Calculated properties

ZnMgCd₄N₄ [No. 123], 1/1 SL by PBEsol → volume 14.7 Å³/atom